DFT results

r2SCAN meta-GGA gives InGa7O12 in P-1 a root-mean-square displacement of In along one axis at 0 K of 0.033 Å, a root-mean-square displacement of Ga along one axis at 0 K of 0.036 Å and a root-mean-square displacement of O along one axis at 0 K of 0.053 Å.
r2SCAN+rVV10 predicts that La2Bi in I4/mmm has a root-mean-square displacement of La along one axis at 0 K of 0.040 Å and a root-mean-square displacement of Bi along one axis at 0 K of 0.035 Å.
r2SCAN meta-GGA predicts that olivine-type TbNaGeO4 has a root-mean-square displacement of Na along one axis at 0 K of 0.064 Å, a root-mean-square displacement of Tb along one axis at 0 K of 0.031 Å, a root-mean-square displacement of Ge along one axis at 0 K of 0.036 Å and a root-mean-square displacement of O along one axis at 0 K of 0.058 Å.
r2SCAN+rVV10 gives orthorhombic palladium diselenide a root-mean-square displacement of Pd along one axis at 0 K of 0.042 Å and a root-mean-square displacement of Se along one axis at 0 K of 0.042 Å.
r2SCAN meta-GGA predicts that sodium trititanate in P21/m, No. 11 has a root-mean-square displacement of Na along one axis at 0 K of 0.077 Å, a root-mean-square displacement of Ti along one axis at 0 K of 0.039 Å and a root-mean-square displacement of O along one axis at 0 K of 0.058 Å.
r2SCAN meta-GGA predicts that ZrYO3 in C2, No. 5 has a root-mean-square displacement of Y along one axis at 0 K of 0.034 Å, a root-mean-square displacement of Zr along one axis at 0 K of 0.034 Å and a root-mean-square displacement of O along one axis at 0 K of 0.055 Å.
r2SCAN meta-GGA gives TaPrNaKO5 in P4/nmm, No. 129 a root-mean-square displacement of K along one axis at 0 K of 0.069 Å, a root-mean-square displacement of Na along one axis at 0 K of 0.059 Å, a root-mean-square displacement of Pr along one axis at 0 K of 0.033 Å, a root-mean-square displacement of Ta along one axis at 0 K of 0.029 Å and a root-mean-square displacement of O along one axis at 0 K of 0.059 Å.
r2SCAN meta-GGA gives Mn5B6 in Cmmm, No. 65 a root-mean-square displacement of Mn along one axis at 0 K of 0.035 Å and a root-mean-square displacement of B along one axis at 0 K of 0.053 Å.
r2SCAN meta-GGA gives GaTiSbO6 in P42nm a root-mean-square displacement of Ga along one axis at 0 K of 0.036 Å, a root-mean-square displacement of Ti along one axis at 0 K of 0.039 Å, a root-mean-square displacement of Sb along one axis at 0 K of 0.028 Å and a root-mean-square displacement of O along one axis at 0 K of 0.052 Å.
r2SCAN meta-GGA gives ZnSm2BaO5 in Pnma, No. 62 a root-mean-square displacement of Ba along one axis at 0 K of 0.039 Å, a root-mean-square displacement of Sm along one axis at 0 K of 0.030 Å, a root-mean-square displacement of Zn along one axis at 0 K of 0.040 Å and a root-mean-square displacement of O along one axis at 0 K of 0.060 Å.
r2SCAN meta-GGA gives AlSc3O6 in Cmc21, No. 36 a root-mean-square displacement of Sc along one axis at 0 K of 0.041 Å, a root-mean-square displacement of Al along one axis at 0 K of 0.043 Å and a root-mean-square displacement of O along one axis at 0 K of 0.053 Å.
r2SCAN+U gives Fe2O5P in C2/c, No. 15 a root-mean-square displacement of Fe along one axis at 0 K of 0.042 Å, a root-mean-square displacement of P along one axis at 0 K of 0.038 Å and a root-mean-square displacement of O along one axis at 0 K of 0.058 Å.
r2SCAN+U gives olivine manganese orthogermanate a root-mean-square displacement of Mn along one axis at 0 K of 0.045 Å, a root-mean-square displacement of Ge along one axis at 0 K of 0.036 Å and a root-mean-square displacement of O along one axis at 0 K of 0.057 Å.
r2SCAN meta-GGA gives defect chalcopyrite zinc aluminum selenide a root-mean-square displacement of Zn along one axis at 0 K of 0.049 Å, a root-mean-square displacement of Al along one axis at 0 K of 0.052 Å and a root-mean-square displacement of Se along one axis at 0 K of 0.043 Å.
r2SCAN meta-GGA gives LaPN2 in C2/c, No. 15 a root-mean-square displacement of La along one axis at 0 K of 0.035 Å, a root-mean-square displacement of P along one axis at 0 K of 0.054 Å and a root-mean-square displacement of N along one axis at 0 K of 0.063 Å.
r2SCAN meta-GGA predicts that BaSbAsO6 in P312, No. 149 has a root-mean-square displacement of Ba along one axis at 0 K of 0.038 Å, a root-mean-square displacement of Sb along one axis at 0 K of 0.031 Å, a root-mean-square displacement of As along one axis at 0 K of 0.034 Å and a root-mean-square displacement of O along one axis at 0 K of 0.055 Å.
r2SCAN meta-GGA predicts that VCaOS2 in C2/m, No. 12 has a root-mean-square displacement of Ca along one axis at 0 K of 0.051 Å, a root-mean-square displacement of V along one axis at 0 K of 0.050 Å, a root-mean-square displacement of O along one axis at 0 K of 0.057 Å and a root-mean-square displacement of S along one axis at 0 K of 0.051 Å.
r2SCAN meta-GGA gives Zn2GeF8 in C2/m, No. 12 a root-mean-square displacement of Zn along one axis at 0 K of 0.044 Å, a root-mean-square displacement of Ge along one axis at 0 K of 0.036 Å and a root-mean-square displacement of F along one axis at 0 K of 0.062 Å.
r2SCAN meta-GGA gives Y2Te4O11 in C2/c, No. 15 a root-mean-square displacement of Y along one axis at 0 K of 0.037 Å, a root-mean-square displacement of Te along one axis at 0 K of 0.034 Å and a root-mean-square displacement of O along one axis at 0 K of 0.060 Å.
r2SCAN+rVV10 gives Y2ZnSe4 in Fd-3m a root-mean-square displacement of Y along one axis at 0 K of 0.041 Å, a root-mean-square displacement of Zn along one axis at 0 K of 0.049 Å and a root-mean-square displacement of Se along one axis at 0 K of 0.043 Å.
r2SCAN meta-GGA predicts that RhBiSe in P213, No. 198 has a root-mean-square displacement of Bi along one axis at 0 K of 0.029 Å, a root-mean-square displacement of Rh along one axis at 0 K of 0.033 Å and a root-mean-square displacement of Se along one axis at 0 K of 0.037 Å.
r2SCAN meta-GGA gives PtIn6Ga2O8 in Fm-3m a root-mean-square displacement of Pt along one axis at 0 K of 0.026 Å, a root-mean-square displacement of In along one axis at 0 K of 0.035 Å, a root-mean-square displacement of Ga along one axis at 0 K of 0.037 Å and a root-mean-square displacement of O along one axis at 0 K of 0.055 Å.
r2SCAN meta-GGA predicts that PdNa2H4 in I4/mmm, No. 139 has a root-mean-square displacement of Na along one axis at 0 K of 0.074 Å, a root-mean-square displacement of Pd along one axis at 0 K of 0.045 Å and a root-mean-square displacement of H along one axis at 0 K of 0.151 Å.
r2SCAN+rVV10 predicts that Sr4SbPO in I4mm, No. 107 has a root-mean-square displacement of Sr along one axis at 0 K of 0.047 Å, a root-mean-square displacement of Sb along one axis at 0 K of 0.040 Å, a root-mean-square displacement of P along one axis at 0 K of 0.058 Å and a root-mean-square displacement of O along one axis at 0 K of 0.060 Å.